Simulation summary

formula  system  functional  remark  core-electron binding energy shift ΔCEBE of In 3d from the In mean in the defect-free film [eV]
amorphous InGaZnO4 (a-InGaZnO4)  In atom (neighbours O at 2.04, 2.07, 2.12, 2.20 and 2.33 Å; nearest metal Zn at 3.24 Å), non-defective cell, melt-quench realization 6  r2SCAN ΔSCF  not checked against measurements; a learned potential made the glass  -0.30